Calculations on Ca2NiN2 (space group C2/m) with PET-OMat-S (machine-learned potential) yield a G<sub>H</sub> of 42.27 GPa, a Young's modulus (Voigt–Reuss–Hill average) of 106.5 GPa, a VRH Poisson's ratio of 0.260, an isotropic aggregate V<sub>P</sub> of 6.014 km/s, an aggregate shear-wave velocity V<sub>S</sub> of 3.425 km/s and a θ<sub>D</sub>^el of 455.7 K. With PET-OMAD-S (machine-learned potential), we obtain for CuTa2Sb3 (space group P-4m2) a G<sub>H</sub> of 74.64 GPa, a Young's modulus (Voigt–Reuss–Hill average) of 189.3 GPa, a C11 of 189.8 GPa, a C12 of 121.6 GPa, a C13 of 88.13 GPa and a C33 of 252.7 GPa. With MACE-MPA-0 (machine-learned potential), we obtain for IrRh2Fe3Co2 (space group Fmmm) a G<sub>H</sub> of 81.65 GPa, a Young's modulus (Voigt–Reuss–Hill average) of 213.6 GPa, a VRH Poisson's ratio of 0.308, an isotropic aggregate V<sub>P</sub> of 5.172 km/s, an aggregate shear-wave velocity V<sub>S</sub> of 2.726 km/s and a θ<sub>D</sub>^el of 386.8 K. With MACE-MPA-0 (machine-learned potential), we obtain for tetragonal AgPt<sub>4</sub>Zn<sub>3</sub> (space group I4/mmm, tetragonal) a G<sub>H</sub> of 56.97 GPa, a Young's modulus (Voigt–Reuss–Hill average) of 152.7 GPa, a C11 of 219.3 GPa, a C12 of 135.9 GPa, a C13 of 131.8 GPa and a C33 of 197.2 GPa. Calculations on orthorhombic Nb<sub>3</sub>WCo<sub>2</sub>Ge<sub>3</sub> (space group Amm2, orthorhombic) with SevenNet-l3i5 (machine-learned potential) yield a G<sub>H</sub> of 62.37 GPa, a Young's modulus (Voigt–Reuss–Hill average) of 169.3 GPa, a VRH Poisson's ratio of 0.357, an isotropic aggregate V<sub>P</sub> of 5.370 km/s, an aggregate shear-wave velocity V<sub>S</sub> of 2.529 km/s and a θ<sub>D</sub>^el of 342.8 K. With PET-MAD-S 1.6 (machine-learned potential), we obtain for In4GaP3As2 (space group Cm) a G<sub>H</sub> of 31.04 GPa, a Young's modulus (Voigt–Reuss–Hill average) of 79.85 GPa, a VRH Poisson's ratio of 0.286, a Vickers hardness predicted by an empirical model of 4.687 GPa, an isotropic aggregate V<sub>P</sub> of 4.553 km/s and an aggregate shear-wave velocity V<sub>S</sub> of 2.492 km/s. Calculations on cubic ZnHg<sub>3</sub>Te<sub>4</sub> (space group P-43m, cubic) with GGA-PBEsol yield a G<sub>H</sub> of 15.69 GPa, a Young's modulus (Voigt–Reuss–Hill average) of 42.08 GPa, a C11 of 56.46 GPa, a C12 of 37.90 GPa, a C44 of 22.30 GPa and a VRH Poisson's ratio of 0.341. Calculations on tetragonal RbKBa<sub>2</sub>P<sub>2</sub> (space group P-4m2, tetragonal) with PET-OMat-S (machine-learned potential) yield a G<sub>H</sub> of 8.08 GPa, a Young's modulus (Voigt–Reuss–Hill average) of 21.76 GPa, a C11 of 34.41 GPa, a C12 of 23.27 GPa, a C13 of 13.07 GPa and a C33 of 44.19 GPa. With PET-OMat-S (machine-learned potential), we obtain for triclinic AuCu<sub>4</sub>Ni<sub>2</sub> (space group P-1, triclinic) a G<sub>H</sub> of 50.81 GPa, a Young's modulus (Voigt–Reuss–Hill average) of 137.8 GPa, a VRH Poisson's ratio of 0.356, an isotropic aggregate V<sub>P</sub> of 4.562 km/s, an aggregate shear-wave velocity V<sub>S</sub> of 2.158 km/s and a θ<sub>D</sub>^el of 312.7 K. Calculations on trigonal Mg<sub>4</sub>Hg<sub>4</sub>S<sub>7</sub>Se (space group P3m1, trigonal) with PET-OMat-S+D3(BJ) (machine-learned potential) yield a G<sub>H</sub> of 15.59 GPa, a Young's modulus (Voigt–Reuss–Hill average) of 42.78 GPa, a C11 of 77.55 GPa, a C12 of 48.95 GPa, a C13 of 39.86 GPa and a C33 of 88.35 GPa. Calculations on rhombohedral ZrV<sub>2</sub>C<sub>2</sub> (space group R-3m, rhombohedral) with PET-OMAD-S (machine-learned potential) yield a G<sub>H</sub> of 82.87 GPa, a Young's modulus (Voigt–Reuss–Hill average) of 217.1 GPa, a C11 of 407.7 GPa, a C12 of 101.3 GPa, a C13 of 103.6 GPa and a C33 of 294.8 GPa. With PET-OMat-S (machine-learned potential), we obtain for orthorhombic Ti<sub>6</sub>W<sub>5</sub>Ru (space group Immm, orthorhombic) a G<sub>H</sub> of 32.89 GPa, a Young's modulus (Voigt–Reuss–Hill average) of 93.09 GPa, a VRH Poisson's ratio of 0.415, an isotropic aggregate V<sub>P</sub> of 4.455 km/s, an aggregate shear-wave velocity V<sub>S</sub> of 1.695 km/s and a θ<sub>D</sub>^el of 228.1 K. With Stillinger-Weber (force field), we obtain for rhombohedral Cd<sub>3</sub>S<sub>2</sub>Se (space group R3m, rhombohedral) a G<sub>H</sub> of 37.72 GPa, a Young's modulus (Voigt–Reuss–Hill average) of 93.13 GPa, a C11 of 110.9 GPa, a C12 of 34.42 GPa, a C13 of 30.11 GPa and a C33 of 115.2 GPa. Calculations on C10H12As2 (space group P-1) with rVV10 yield a G<sub>H</sub> of 4.22 GPa, a Young's modulus (Voigt–Reuss–Hill average) of 11.27 GPa and a VRH Poisson's ratio of 0.335. With PET-MAD-S 1.6 (machine-learned potential), we obtain for trigonal Au<sub>2</sub>SnP<sub>2</sub> (space group P-3m1, trigonal) a G<sub>H</sub> of 23.55 GPa, a Young's modulus (Voigt–Reuss–Hill average) of 64.62 GPa, a C11 of 95.00 GPa, a C12 of 68.11 GPa, a C13 of 82.41 GPa and a C33 of 121.3 GPa. Calculations on tetragonal FeCu<sub>3</sub>Ni<sub>3</sub> (space group I4mm, tetragonal) with PET-OMat-S (machine-learned potential) yield a G<sub>H</sub> of 67.77 GPa, a Young's modulus (Voigt–Reuss–Hill average) of 178.9 GPa, a C11 of 288.7 GPa, a C12 of 67.72 GPa, a C13 of 139.2 GPa and a C33 of 219.4 GPa. Calculations on triclinic La<sub>4</sub>ScGa<sub>3</sub>O<sub>12</sub> (space group P-1, triclinic) (using the La<sub>4</sub>AlGa<sub>3</sub>O<sub>12</sub> cell parameters) with GGA-PBEsol yield a G<sub>H</sub> of 89.24 GPa, a Young's modulus (Voigt–Reuss–Hill average) of 234.8 GPa, a VRH Poisson's ratio of 0.316, an isotropic aggregate V<sub>P</sub> of 6.763 km/s and an aggregate shear-wave velocity V<sub>S</sub> of 3.511 km/s. With PET-MAD-S 1.6 (machine-learned potential), we obtain for trigonal CsLiHgF<sub>6</sub> (space group P-31m, trigonal) a G<sub>H</sub> of 5.82 GPa, a Young's modulus (Voigt–Reuss–Hill average) of 15.65 GPa, a maximum zone-centre phonon frequency ω<sub>max</sub> of the modelled cell of 454.2 1/cm, a relative energy E<sub>rel</sub> (reference: P312 ordering) of 159.6 meV atom⁻¹, a VRH Poisson's ratio of 0.345 and an isotropic aggregate V<sub>P</sub> of 2.304 km/s. Calculations on orthorhombic Sr<sub>2</sub>Pt<sub>2</sub>SiGe<sub>5</sub> (space group Amm2, orthorhombic) with MACE-MPA-0 (machine-learned potential) yield a G<sub>H</sub> of 31.52 GPa, a Young's modulus (Voigt–Reuss–Hill average) of 82.79 GPa, a VRH Poisson's ratio of 0.313, an isotropic aggregate V<sub>P</sub> of 3.888 km/s, an aggregate shear-wave velocity V<sub>S</sub> of 2.028 km/s and a θ<sub>D</sub>^el of 245.9 K. Calculations on SmSnO (space group P4/nmm) (on the lattice of LuSnO) with MACE-MPA-0 (machine-learned potential) yield a G<sub>H</sub> of 29.00 GPa, a Young's modulus (Voigt–Reuss–Hill average) of 79.70 GPa, a C11 of 147.3 GPa, a C12 of 83.31 GPa, a C13 of 78.92 GPa and a C33 of 174.2 GPa. With r²SCAN, we obtain for Pu2InSi (space group P4/mmm) (remark: not the ground state; doubtful) a G<sub>H</sub> of 27.43 GPa, a Young's modulus (Voigt–Reuss–Hill average) of 71.78 GPa, a C11 of 107.3 GPa, a C12 of 17.78 GPa, a C13 of 52.01 GPa and a C33 of 117.8 GPa. With PET-OMat-S (machine-learned potential), we obtain for cubic Ca<sub>3</sub>ZnO (space group Pm-3m, cubic) a G<sub>H</sub> of 22.78 GPa, a Young's modulus (Voigt–Reuss–Hill average) of 58.54 GPa, a C11 of 61.40 GPa, a C12 of 37.46 GPa, a C44 of 34.98 GPa and a VRH Poisson's ratio of 0.285. With r²SCAN, we obtain for orthorhombic Hf<sub>3</sub>Pt<sub>5</sub> (space group Pbam, orthorhombic) a G<sub>H</sub> of 40.67 GPa, a Young's modulus (Voigt–Reuss–Hill average) of 114.6 GPa, a VRH Poisson's ratio of 0.408, an isotropic aggregate V<sub>P</sub> of 3.822 km/s, an aggregate shear-wave velocity V<sub>S</sub> of 1.504 km/s and a θ<sub>D</sub>^el of 195.7 K. With EAM (force field), we obtain for monoclinic Co<sub>2</sub>Pt<sub>4</sub>Ni<sub>3</sub> (space group C2/m, monoclinic) a G<sub>H</sub> of 49.63 GPa, a Young's modulus (Voigt–Reuss–Hill average) of 137.5 GPa, a VRH Poisson's ratio of 0.385, an isotropic aggregate V<sub>P</sub> of 4.095 km/s, an aggregate shear-wave velocity V<sub>S</sub> of 1.769 km/s and a θ<sub>D</sub>^el of 256.4 K. Calculations on La2FeRhO6 (space group R-3) with SevenNet-l3i5 (machine-learned potential) yield a G<sub>H</sub> of 56.85 GPa, a Young's modulus (Voigt–Reuss–Hill average) of 151.3 GPa, a C11 of 245.8 GPa, a C12 of 130.7 GPa, a C13 of 102.0 GPa and a C33 of 198.7 GPa. With GGA-PBEsol, we obtain for hexagonal RbKBa<sub>2</sub>Sb<sub>2</sub> (space group P-6m2, hexagonal) a G<sub>H</sub> of 14.98 GPa, a Young's modulus (Voigt–Reuss–Hill average) of 37.31 GPa, a C11 of 46.05 GPa, a C12 of 22.81 GPa and a C13 of 9.83 GPa. Calculations on orthorhombic CdMg<sub>3</sub>O<sub>4</sub> (space group Pmm2, orthorhombic) with GGA-PBEsol yield a G<sub>H</sub> of 37.55 GPa, a Young's modulus (Voigt–Reuss–Hill average) of 101.7 GPa, a median energy of optical excitations of 7.592 eV, a VRH Poisson's ratio of 0.354 and an isotropic aggregate V<sub>P</sub> of 6.433 km/s. With SevenNet-0 (machine-learned potential), we obtain for trigonal PtRhNi (space group P3m1, trigonal) a G<sub>H</sub> of 59.11 GPa, a Young's modulus (Voigt–Reuss–Hill average) of 163.6 GPa, a C11 of 372.9 GPa, a C12 of 223.0 GPa, a C13 of 150.4 GPa and a C33 of 339.1 GPa. Calculations on rhombohedral Na<sub>2</sub>BrI (space group R-3m, rhombohedral) with SevenNet-l3i5 (machine-learned potential) yield a G<sub>H</sub> of 8.25 GPa, a Young's modulus (Voigt–Reuss–Hill average) of 21.24 GPa, a total-energy difference E − E_Imma of -6.34 meV atom⁻¹, a VRH Poisson's ratio of 0.286, an isotropic aggregate V<sub>P</sub> of 2.865 km/s and an aggregate shear-wave velocity V<sub>S</sub> of 1.567 km/s. With MACE-MPA-0 (machine-learned potential), we obtain for orthorhombic BaCa<sub>2</sub>Al (space group Cmcm, orthorhombic) (using the BaCa<sub>2</sub>Sn cell parameters) (remark: doubtful: it relaxed to a cell whose proportions differ from the given one's by over 8%) a G<sub>H</sub> of 7.74 GPa, a Young's modulus (Voigt–Reuss–Hill average) of 19.94 GPa, a VRH Poisson's ratio of 0.288, an isotropic aggregate V<sub>P</sub> of 3.200 km/s, an aggregate shear-wave velocity V<sub>S</sub> of 1.746 km/s and a θ<sub>D</sub>^el of 169.6 K. With PET-OMat-S (machine-learned potential), we obtain for tetragonal Ca<sub>2</sub>PH (space group P4/nmm, tetragonal) a G<sub>H</sub> of 32.55 GPa, a Young's modulus (Voigt–Reuss–Hill average) of 80.63 GPa, a C11 of 77.70 GPa, a C12 of 44.49 GPa, a C13 of 19.63 GPa and a C33 of 145.0 GPa. Calculations on monoclinic Rh<sub>6</sub>PdCu (space group C2/m, monoclinic) with MACE-MPA-0 (machine-learned potential) yield a G<sub>H</sub> of 104.6 GPa, a Young's modulus (Voigt–Reuss–Hill average) of 272.4 GPa, a VRH Poisson's ratio of 0.302, an isotropic aggregate V<sub>P</sub> of 5.625 km/s, an aggregate shear-wave velocity V<sub>S</sub> of 2.994 km/s and a θ<sub>D</sub>^el of 413.1 K.